crystal	space group	system	method	remark	D(E) averaged from about 0.2 eV below to about 0.2 eV above EF [states/eV per atom]
TlFeSe₂	C2/m	-1% strain applied along the [010] axis	optB86b-vdW	not the ground state; doubtful	0.670